Simulation summary

TiPtSi (P-62m)
functional: r2SCAN
volumetric mass density: 10.13 g/cc
energy relative to competing phases: 45 meV per atom
atomisation energy per atom: 6.03 eV atom⁻¹
electronic density of states at the Fermi level N(E<sub>F</sub>): 0.43 per eV per atom

BeCs<sub>2</sub>SiS<sub>4</sub> (C2, monoclinic)
functional: PBE
volumetric mass density: 2.97 g/cc
energy relative to competing phases: -20 meV per atom
atomisation energy per atom: 3.91 eV atom⁻¹

Al<sub>2</sub>MgLa<sub>2</sub>Ca (C2/m, monoclinic)
functional: r2SCAN
formation energy: -0.3 eV atom⁻¹

NaZnAs (P4/nmm)
functional: r2SCAN
formation energy: -0.5 eV atom⁻¹